First-principles data

| compound | case | theory | remark | result |
|---|---|---|---|---|
| gas-phase dissociative ionization e⁻ + disilazane → SiH3NHSiH2 + H⁺ + 2 e⁻ | - | ωB97M-V//ωB97X-D3(BJ) | not checked against measurements | thermodynamic threshold energy at 0 K 17.34 eV |
| In-Ga-Zn oxide (amorphous, 1:2:1 metal atomic ratio) | O vacancy (charge +1; the missing O was bonded to 1 In and 2 Ga; nearest metals Ga at 1.8 Å, Ga at 2.3 Å, In at 3.3 Å, In at 3.3 Å and Ga at 3.5 Å) | DFT-HSE06 | not checked against measurements; a learned potential made the glass | Eq − ½(E_(q−1) + E_(q+1)) (> 0: charge state q never stable) 0.21 eV |
| aluminum-doped 4H-SiC (P6_3mc) containing 1.3×10²¹ cm⁻³ of substitutional Al_Si (2.78% of that sublattice) | periodic array of neutral dopants, site beside 4 C (hexagonal), at the undoped r2SCAN lattice, site symmetry 3m, no spin-orbit coupling | LAK on r²SCAN geometries | the same calculation in HSE06 missed its lab check; another form is close in energy, and other methods may prefer it | Drude optical mass parallel to c for the rigid valence bands of the undoped host with the same number of holes 0.969 mₑ; optical (conductivity) effective mass of holes normal to the c axis (undoped host, RBA, same carrier density) 1.11 mₑ |
| Ru(cyclo[CCHCHCHCH])(C2H5)(CO)2* on the Ru(10-15) surface | - | rev-vdW-DF2 | - | net Bader charge of the adsorbate -1.46 e; work function change upon adsorption at one adsorbate per 1.69 nm² -0.43 eV; maximum harmonic vibrational wavenumber of the adsorbate 3084 cm-1 |